First-principles data

crystal, symmetry, system, theory, nearest-neighbor distance averaged over all atoms [Å], slab thickness between the outermost nuclei [Å], smallest interatomic separation [Å]
Al5Ir6Zr, Cmmm, "(010) face, film thickness 6.3 Å", DFT (r2SCAN), 2.621, 4.407, 2.584
Cr2GaC (chromium gallium carbide), R3m, "(11-20) face, film thickness 7.1 Å", DFT (PBEsol), 2.054, 5.729, 1.860
GaZnFe4, C2/m, "(010) face, film thickness 4.0 Å", DFT (r2SCAN), 2.445, 2.289, 2.400
ordered Zr0.5Ti0.5O2, P-421m, "(100) face, film thickness 9.4 Å", DFT (PBEsol), 1.889, 9.119, 1.810